Compound & Symmetry & Functional & Magnetization M [μ_B/atom] \\
\hline
(VO)2P2O7 & No. 60 & r2SCAN & 0.0 \\
K7Ga9S16 & P-1 & r²SCAN+rVV10 & 0.0 \\
Sc4GeSe3 & No. 139 & r2SCAN & 0.0 \\
As2S11 & No. 1 & r²SCAN+D4 & 0.0 \\
GaHf6N3 & P21/m & r2SCAN & 0.0 \\
Sr2TiGeO6 & Fm-3m & r2SCAN & 0.0 \\
Mg31Zn8RuO40 & No. 83 & r2SCAN & 0.0 \\
Pd3PtAs8 & No. 148 & r²SCAN+rVV10 & 0.0 \\